Calculated properties

An O atom (bonded to 3 Ga; 3.55 Å from the defect) at interstitial H (charge -1; as a hydroxyl; nearest metals Ga at 2.5 Å, Ga at 2.5 Å, Ga at 2.7 Å, Ga at 3.0 Å and Ga at 3.1 Å) in amorphous In-Ga oxide (In:Ga = 1:5) was studied in r2SCAN (remark: not checked against measurements; a learned potential made the glass; metals trap two of the electrons, and in HSE06 such forms are almost never as stable as charge +1; includes a lasting rearrangement of the glass; without the cell's charged background, about 0.2 eV higher per unit of positive charge; with the core hole its sign may differ), where its O 1s binding energy shift in the initial-state approximation, relative to the O mean in the pristine film equals 1.04 eV and its initial-state O 1s core-level shift (CLS) from the same atom's binding energy in the pristine structure equals -0.09 eV. An O atom (bonded to 3 In and 1 Zn; 3.19 Å from the defect) at an O vacancy holding two H (charge 0; as two H on metals; the missing O was bonded to 1 In, 1 Ga and 2 Zn; nearest metals Zn at 2.0 Å, Zn at 2.0 Å, Ga at 2.5 Å, In at 2.8 Å and Zn at 3.1 Å) in amorphous In-Ga-Zn oxide (In:Ga:Zn = 2:1:2) was studied in r2SCAN (remark: not checked against measurements; a learned potential made the glass; includes a lasting rearrangement of the glass; with the core hole its sign may differ), where its O 1s binding energy shift in the initial-state approximation, relative to the O mean in the pristine film equals -0.37 eV and its initial-state O 1s core-level shift (CLS) from the same atom's binding energy in the pristine structure equals -0.22 eV. An O atom (bonded to 2 Ga and 2 Zn; 3.39 Å from the defect) at an O vacancy (charge 0; the missing O was bonded to 3 Ga; nearest metals Ga at 1.6 Å, Ga at 1.7 Å, Ga at 2.4 Å, Ga at 2.8 Å and Zn at 3.1 Å) in non-crystalline Ga-Zn oxide of metal composition Ga:Zn = 2:1 was studied in r2SCAN (remark: not checked against measurements; a learned potential made the glass; includes a lasting rearrangement of the glass; with the core hole its sign may differ), where its O 1s binding energy shift in the initial-state approximation, relative to the O mean in the pristine film equals -0.20 eV and its initial-state O 1s core-level shift (CLS) from the same atom's binding energy in the pristine structure equals -0.29 eV. An O atom (bonded to 2 Ga and 1 Zn; 3.88 Å from the defect) at an O vacancy holding one H (charge +1; as H on metal; the missing O was bonded to 2 Ga and 1 Zn; nearest metals Ga at 1.7 Å, Ga at 1.8 Å, Zn at 3.4 Å, Ga at 3.9 Å and In at 3.9 Å) in a-InGaZnO4 (low density, 5.24 g/cc) was studied in r2SCAN (remark: not checked against measurements; a learned potential made the glass; without the cell's charged background, about 0.2 eV higher per unit of positive charge; with the core hole its sign may differ), where its O 1s binding energy shift in the initial-state approximation, relative to the O mean in the pristine film equals 0.12 eV and its initial-state O 1s core-level shift (CLS) from the same atom's binding energy in the pristine structure equals -0.04 eV. An O atom (bonded to 2 In and 1 Ga; 2.53 Å from the defect) at an O vacancy (charge 0; the missing O was bonded to 2 In and 1 Ga; nearest metals Ga at 1.5 Å, In at 1.7 Å, In at 2.7 Å, Ga at 3.1 Å and Ga at 3.2 Å) in non-crystalline In-Ga oxide of metal composition In:Ga = 1:1 was studied in r2SCAN (remark: not checked against measurements; a learned potential made the glass; with the core hole its sign may differ), where its O 1s binding energy shift in the initial-state approximation, relative to the O mean in the pristine film equals -0.03 eV and its initial-state O 1s core-level shift (CLS) from the same atom's binding energy in the pristine structure equals 0.14 eV. Within r2SCAN, an O atom (bonded to 1 In and 3 Zn; 3.96 Å from the defect) at interstitial H (charge -1; as a hydroxyl; nearest metals Zn at 2.5 Å, In at 2.5 Å, Zn at 2.6 Å, Zn at 2.6 Å and In at 2.7 Å) in amorphous In-Ga-Zn oxide (In:Ga:Zn = 1:1:4) (remark: not checked against measurements; a learned potential made the glass; it may ionize in a larger cell; metals trap two of the electrons, and in HSE06 such forms are almost never as stable as charge +1; includes a lasting rearrangement of the glass; without the cell's charged background, about 0.2 eV higher per unit of positive charge; with the core hole its sign may differ) is found to have an O 1s binding energy shift in the initial-state approximation, relative to the O mean in the pristine film of 0.43 eV and an initial-state O 1s core-level shift (CLS) from the same atom's binding energy in the pristine structure of 0.16 eV. An O atom (bonded to 3 Zn; to 1 In and 3 Zn without the defect; 1.92 Å from the defect) at interstitial H (charge -1; as a hydroxyl; nearest metals Zn at 2.2 Å, In at 2.6 Å, Zn at 2.9 Å, In at 3.1 Å and In at 3.1 Å) in non-crystalline In-Zn oxide of metal composition In:Zn = 2:1 was studied in r2SCAN (remark: not checked against measurements; a learned potential made the glass; the structure isn't a minimum in HSE06; it may ionize in a larger cell; metals trap two of the electrons, and in HSE06 such forms are almost never as stable as charge +1; includes a lasting rearrangement of the glass; without the cell's charged background, about 0.2 eV higher per unit of positive charge; with the core hole its sign may differ), where its O 1s binding energy shift in the initial-state approximation, relative to the O mean in the pristine film equals -0.28 eV and its initial-state O 1s core-level shift (CLS) from the same atom's binding energy in the pristine structure equals -0.53 eV. Within r2SCAN, an O atom (bonded to 4 In; to 3 In without the defect; 3.41 Å from the defect) at an O vacancy holding two H (charge +2; as one H on metal and a hydroxyl; the missing O was bonded to 3 In; nearest metals In at 2.1 Å, In at 2.1 Å, In at 2.3 Å, In at 3.4 Å and In at 3.6 Å) in non-crystalline In-Zn oxide of metal composition In:Zn = 5:1 (remark: not checked against measurements; a learned potential made the glass; includes a lasting rearrangement of the glass; without the cell's charged background, about 0.2 eV higher per unit of positive charge; with the core hole its sign may differ) is found to have an O 1s binding energy shift in the initial-state approximation, relative to the O mean in the pristine film of 0.07 eV and an initial-state O 1s core-level shift (CLS) from the same atom's binding energy in the pristine structure of 0.06 eV. An O atom (bonded to 4 In; 2.58 Å from the defect) at interstitial H (charge -1; as H on metal; nearest metals In at 1.8 Å, In at 2.3 Å, In at 2.5 Å, In at 2.5 Å and In at 3.2 Å) in amorphous-phase In2O3 was studied in r2SCAN (remark: not checked against measurements; a learned potential made the glass; usually not the lowest form at this charge; without the cell's charged background, about 0.2 eV higher per unit of positive charge; with the core hole its sign may differ), where its O 1s binding energy shift in the initial-state approximation, relative to the O mean in the pristine film equals 0.09 eV and its initial-state O 1s core-level shift (CLS) from the same atom's binding energy in the pristine structure equals 0.35 eV. Within r2SCAN, an O atom (neighbours Ga at 1.84 Å (which has 4 O), Ga at 1.91 Å (3 O), Ga at 1.96 Å (5 O); 3.35 Å from the defect) at an O vacancy holding one H (charge -1; as H on metal; the missing O was bonded to 3 Ga; nearest metals Ga at 1.6 Å, Ga at 1.8 Å, Ga at 2.1 Å, Ga at 3.4 Å and Ga at 3.4 Å) in non-crystalline Ga-Zn oxide of metal composition Ga:Zn = 5:1 (remark: not checked against measurements; a learned potential made the glass; metals trap two of the electrons, and in HSE06 such forms are almost never as stable as charge +1; without the cell's charged background, about 0.2 eV higher per unit of positive charge; with the core hole its sign may differ) is found to have an O 1s binding energy shift in the initial-state approximation, relative to the O mean in the pristine film of -0.09 eV and an initial-state O 1s core-level shift (CLS) from the same atom's binding energy in the pristine structure of -0.71 eV. Within r2SCAN, an O atom (bonded to 3 In; to 4 In without the defect; 3.29 Å from the defect) at an O vacancy holding two H (charge 0; as two H on metals; the missing O was bonded to 3 In and 1 Ga; nearest metals Ga at 1.8 Å, In at 2.3 Å, In at 2.7 Å, In at 2.7 Å and In at 3.4 Å) in amorphous In-Ga-Zn-O (In:Ga:Zn = 3:1:1) (remark: not checked against measurements; a learned potential made the glass; with the core hole its sign may differ) is found to have an O 1s binding energy shift in the initial-state approximation, relative to the O mean in the pristine film of -0.37 eV and an initial-state O 1s core-level shift (CLS) from the same atom's binding energy in the pristine structure of -0.35 eV. Within r2SCAN, an O atom (bonded to 3 In; 3.23 Å from the defect) at an O vacancy holding one H (charge -1; as H on metal; the missing O was bonded to 3 In and 1 Ga; nearest metals In at 1.7 Å, Ga at 2.2 Å, In at 2.2 Å, Ga at 2.5 Å and Ga at 3.5 Å) in non-crystalline In-Ga oxide of metal composition In:Ga = 2:1 (remark: not checked against measurements; a learned potential made the glass; metals trap two of the electrons, and in HSE06 such forms are almost never as stable as charge +1; without the cell's charged background, about 0.2 eV higher per unit of positive charge; with the core hole its sign may differ) is found to have an O 1s binding energy shift in the initial-state approximation, relative to the O mean in the pristine film of 0.11 eV and an initial-state O 1s core-level shift (CLS) from the same atom's binding energy in the pristine structure of -0.01 eV.